With DFT (r2SCAN), we obtain for a H_i^{0} center in CoPtSi2 in Pmn2_1 (32-atom cell, from the pure elements) (remark: doubtful: it includes the strain energy of another functional's geometry) an energy of formation of 0.70 eV.